harmonic transition-state theory on rev-vdW-DF2 run on reaction TiNF* + H* → TiN* + HF* on N/Ti-terminated TiN(100) (remark: this method missed its lab check on barriers; freeing the products takes more than this barrier; a reactant or product has no intact minimum) finished: log10 of the forward rate constant in s⁻¹ at 200 °C, per site at unit coverages = -7.9, log10 of the forward rate constant in s⁻¹ at 300 °C, per site at unit coverages = -4.2, log10 of the forward rate constant in s⁻¹ at 400 °C, per site at unit coverages = -1.7
CCSD(T)//ωB97X-D3(BJ) run on gas-phase dissociation AlCpCl → AlCl + Cp (remark: not checked against measurements) finished: bond cleavage energy at 0 K = 1.54 eV
RPBE//r2SCAN+rVV10 run on (2×4) mixed-dimer phase of the bare InP(001) surface, reaction SiH4(g) → SiH3* + H* (dissociative adsorption; SiH3 goes to the P atom and H to the In atom) at the two atoms of one dimer (bare In and bare P), lateral cell area of 2.77 nm² (remark: r2SCAN+rVV10 missed its lab check on barriers) finished: activation energy from the adsorbed state = 0.86 eV, E_TS − E(separated reactants) = 0.92 eV, barrier for the reverse reaction = 1.18 eV, maximum uphill energy along the reaction pathway, from any state to any later one = 0.92 eV
r2SCAN run on silicon carbide (No. 216), substitutional Sc solute on the Si site at a coherent (111) twin boundary, rotational twin, charge state -1 (remark: not checked against measurements) finished: dopant segregation energy at the site closest to the fault plane, taken from the side of the polar fault with the lower dopant energy, negative values meaning segregation is favored = 0.032 eV, minimum segregation energy over sites near the planar fault, for the side of the polar fault on which the defect has the lower energy, negative if bound to the fault = -0.136 eV
RPBE + Boltzmann transport run on LuOs₂Si₂ (No. 139) (remark: the same calculation in r2SCAN missed its lab check) finished: phonon-limited electrical resistivity along a at 673 K = 52.9 μΩ-cm, ρ_ph along the c axis at 673 K = 43.5 μΩ-cm, average electrical resistivity over crystal directions at 673 K, phonon scattering only = 49.3 μΩ-cm
PBEsol ΔSCF on r2SCAN+rVV10 geometries run on adsorbate-free Mo (110) facet, Cl atom (bonded to Ti, and to Mo of the surface; one of 2 alike) of intact adsorbed TiCl4, adsorbed at a surface density of 0.89 × 10¹⁴ per cm² (remark: not checked against measurements; partly dissociated, with a bond stretched by over 18%; at best metastable, as a reacted form is lower) finished: Cl 2p3/2 CLS vs. Ti-bonded Cl in gas-phase TiCl₄ (WF of the adsorbate-free surface added) = -2.35 eV
r2SCAN-D4//ωB97X-D3(BJ) run on gas-phase dissociation NiMe2 → NiMe + CH3 (remark: not checked against measurements; a ground state's spin is unsure) finished: bond cleavage energy at 0 K = 1.93 eV
r2SCAN+rVV10 run on bare (0001) face of ruthenium, full inhibitor layer of hexanethiol (bound by HexSH → C6H13S* + ½ H2), 1.57 nm² periodic slab, molecular surface concentration 5.7 nm⁻² (remark: this method missed its lab check on layers' densities and losses) finished: layer-averaged reaction energy per molecule = -2.60 eV, ΔE_r of re-attaching the weakest-held molecule = -2.35 eV
HSE06 on r2SCAN+rVV10 geometries run on Zn-doped anatase TiO₂ with 1 Zn substituting for Ti and 1 oxygen vacancy per 8 formula units, stress-free, lowest-energy arrangement identified (remark: the same calculation in r2SCAN+rVV10 missed its lab check; these methods wrongly put other TiO2 phases below rutile) finished: energy difference ΔE relative to the rutile structure = -84.3 meV per formula unit
r2SCAN run on Ni adatom on Al-terminated D513 Ni2Al3(0001), bulk-truncated surface, most stable termination (remark: not checked against measurements; this ideal face wouldn't be stable in equilibrium) finished: effective energy of formation at 300 °C with respect to the bulk stoichiometric crystal = 0.78 eV
r2SCAN with semicore states run on amorphous InGaZnO4 (cooled at 270 K/ps), O atom (bonded to 2 In and 1 Ga at 1.84 to 2.08 Å), defect-free, quenched sample 7 (remark: such values missed their lab check; a learned potential made the glass) finished: C_Q(¹⁷O) = 5.35 MHz
r2SCAN run on amorphous oxide of Ga and Zn in the atomic ratio 1:1, O atom (bonded to 2 Ga and 1 Zn; 2.72 Å from the defect) at an O vacancy holding two H (charge +2; as one H on metal and a hydroxyl; the missing O was bonded to 2 Ga and 1 Zn; nearest metals Ga at 1.7 Å, Ga at 2.1 Å, Zn at 2.2 Å, Zn at 3.3 Å and Zn at 3.5 Å) (remark: such values missed their lab check; a learned potential made the glass) finished: C_Q(¹⁷O) = 4.90 MHz, quadrupolar asymmetry = 0.54
HSE06 ΔSCF on r2SCAN+rVV10 geometries run on amorphous SiO₂ with a surface OH density of 4.1 nm⁻², C atom (in a molecule with no bond to the surface; bonded to 4 C) of intact adsorbed dicobalt hexacarbonyl tert-butylacetylene, adsorbed at a surface density of 0.69 × 10¹⁴ per cm² (remark: its lab check passed, but had no case like this; one small patch, and a learned potential made the glass; the surface is metastable, as it has a lower form) finished: C 1s XPS peak position on a binding-energy scale zeroed at the adsorbate-free surface's vacuum level and calibrated with one measured line = 290.32 eV
B2GP-PLYP-D3(BJ)//ωB97X-D3(BJ) run on gas-phase dissociation HfEtCl2 → HfCl2 + C2H5 (remark: not checked against measurements; spin-contaminated) finished: bond cleavage energy at 0 K = 2.91 eV
CCSD(T)//ωB97X-D3(BJ) run on gas-phase dissociative electron attachment e⁻ + TiCpH → TiH + Cp⁻ (remark: not checked against measurements) finished: thermochemical onset at 0 K = 2.88 eV
transition-state theory on optB88-vdW//r2SCAN+rVV10 run on silicon (100) surface, 2×1 dimer reconstruction, with one hydrogen atom on each dimer atom, SiCl4 adsorbed, slab cell with a surface area of 1.18 nm² (remark: not checked against measurements) finished: log10 of the molecular desorption rate constant in s⁻¹ at 150 °C = 11.9, log10 of the molecular desorption rate constant in s⁻¹ at 250 °C = 12.6, log10 of the molecular desorption rate constant in s⁻¹ at 350 °C = 13.1